Computed values

Formula	Symmetry	System	Method	Remark	Result
zinc silicon nitride	P2_1/c, No. 14	under biaxial strain of -0.5% in the (001) plane	DFT-LDA	-	total energy per atom referenced to zero strain 0.588 meV/atom; direction-averaged in-plane stress σip (positive for tension) -1.787 GPa
paraelectric lithium metatantalate	-	under biaxial strain of +4.5% in the (0001) plane	GGA-PBEsol	doubtful: two programs disagree under PBEsol	total energy per atom referenced to zero strain 32.21 meV/atom
Sn5Si7	Cm	-1% biaxial strain in the (001) plane	PET-OMAD-S (machine-learned potential)	-	total energy per atom referenced to zero strain 1.810 meV/atom; direction-averaged in-plane stress σip (positive for tension) -1.155 GPa
In3GaTe2Se2	-	two-dimensional (2D) nanosheet, in-plane uniaxial ε = +1%, ⊥ shortest lattice translation	PET-OMAD-S (machine-learned potential)	-	total energy per atom referenced to zero strain 0.466 meV/atom; uniaxial stress (tension positive) 0.413 N/m
SnSiO4	P2, No. 3	under biaxial strain of -1% in the (001) plane	GGA-PBE	-	total energy per atom referenced to zero strain 0.689 meV/atom; direction-averaged in-plane stress σip (positive for tension) -0.504 GPa
In5Al3P7As	Cm, No. 8	under biaxial strain of +1.5% in the (001) plane	PET-OMAD-S (machine-learned potential)	-	total energy per atom referenced to zero strain 3.137 meV/atom; direction-averaged in-plane stress σip (positive for tension) 1.357 GPa
SnSi7C8	Cm, No. 8	uniaxial [001] strain of -4.5%, laterally clamped	PET-OMat-S (machine-learned potential)	-	total energy per atom referenced to zero strain 30.94 meV/atom; uniaxial stress (tension positive) -20.32 GPa
RhCd2	P4/mmm, No. 123	under biaxial strain of +1.6% in the (001) plane, other dimensions fixed	MACE-MPA-0 (machine-learned potential)	-	total energy per atom referenced to zero strain 4.620 meV/atom; direction-averaged in-plane stress σip (positive for tension) 2.031 GPa